Simulation summary

When In2Ga2S5Se [No. 5] (-4.5% uniaxial strain along [100]) is calculated with PBEsol+D3(BJ) (remark: doubtful: the gap is so narrow that the bands may be crossed or inverted), the theoretical band gap is 0.05 eV.

When the Mg-Y compound MgY2 [No. 123] is calculated with DFT-LDA, the E_f is -0.06 eV/atom.

When the Nb-Rh compound Nb3Rh [No. 223] (-1% uniaxial strain along [110]) is calculated with optPBE-vdW, the density of electronic states g(E) within roughly 0.2 eV on either side of the Fermi level is 0.814 states/eV per atom, the elastic strain energy is 1.161 meV/atom and the uniaxial stress σ (positive in tension) is -1.932 GPa.

We ran DSH on Li10N3Br [No. 187] and found that its theoretical direct gap Eg,dir is 3.594 eV.

When the lithium palladium phosphide LiPdP [No. 216] is calculated with DFT (PBEsol), the minimum optical phonon frequency ω_min at the Γ point (imaginary modes negative) is 242.1 cm^-1, the electron-phonon mass enhancement parameter λ is 0.665 and the electron mean free path λ (300 K) is 5.140 nm.

We ran r2SCAN meta-GGA on the Ni-In compound Ni5In [No. 65] and found that its density of electronic states g(E) within roughly 0.2 eV on either side of the Fermi level is 0.950 states/eV per atom, its spin polarization ratio near the Fermi energy is -62.90 % and its highest spin moment of any atom is 0.611 Bohr magnetons.

When the barium lanthanum niobium oxide Ba2LaNbO6 [No. 148] (-0.8% biaxial strain in the (0001) plane) is calculated with r2SCAN meta-GGA, the theoretical band gap is 3.71 eV.

We ran MACE-MPA-0 (machine-learned potential) on the thallium vanadium fluoride Tl2VF6 [No. 225] (+1.6% uniaxial strain along [111]) and found that its volume per atom is 19.3 Å³ per atom.